HSEsol run on ordered Hf₀.₅Zr₀.₂₅Ti₀.₂₅O₂ (space group #25) finished: calculated minimum direct band gap = 4.415 eV
DFT-HSE06 run on ordered Zr₀.₅Hf₀.₅O₂ (space group #13), at the lattice parameters of ZrTiO₄ finished: calculated E_gap = 6.10 eV
r2SCAN+D3(BJ) run on BiS₃Sb (space group #71), at p = 4 GPa finished: density of states N(E) averaged over approximately EF ± 0.2 eV = 0.281 states/eV per atom
DFT-HSE06 run on Sn2SSe3, sheet finished: calculated E_gap = 1.52 eV